Calculated properties

Crystal & Case & Method & Remark & Result \\
\hline
Zr_Hf at the 180° domain wall on (110) in polar orthorhombic Hf$_{0.5}$Zr$_{0.5}$O$_{2}$ (space group Pca2_1) & with the tetragonal pattern reversed and the polar layers in register, cations ordered in planes that alternate along c, charge 0, defect at (0, 0, 0) of the non-polar parent's cell, one defect per 74 Å² of wall, wall moving with oxygen crossing the cation plane & LDA on r2SCAN+rVV10 geometries & not checked against measurements; depends on the cell's width & barrier to the wall stepping through the defect in the more favourable direction 0.210 eV; activation energy for the domain wall to step through the defect (harder direction) 0.210 eV; overall DW propagation barrier across the defect site (easier direction) 0.258 eV; highest overall energy barrier for domain-wall motion past the defect in the harder direction 0.259 eV; pristine-wall migration barrier for the same area of wall 0.257 eV \\
ferroelectric o-phase (Pca21) HfO$_{2}$ (001) layer between two grounded Pd (111) contacts & single-domain film of 8 cation layers, sharp interfaces, fcc Pd electrodes strained to the film lattice, P relative to cubic fluorite & PBEsol with a finer k-mesh on r2SCAN+rVV10 geometries & the same calculation in r2SCAN+rVV10 missed its lab check; the electrode is strained by up to 5.3%; an electrode reconstructed; includes any change in the interface's bonding & electron barrier with polarization pointing away from the electrode minus that with it pointing toward the electrode -0.37 eV \\